crystal & system & method & remark & activation energy E_a (reference: reactants adsorbed separately) [eV] \\
\hline
surface reaction NbF₅* + H* ⟶ NbF₄* + HF* over Si-terminated NbSi₂(101̄2) with 9.8 nm⁻² of preadsorbed H & surface cell area 1.53 nm² & optB88-vdW//rev-vdW-DF2 & the same calculation in rev-vdW-DF2 missed its lab check on clean surfaces' barriers; it may split as it lands; the surface itself rearranges; the layer rearranges into a higher form than its reference, and a lower one may exist; the barrier may be too low, as DFT didn't follow the whole path; DFT didn't follow the whole path & 1.87 \\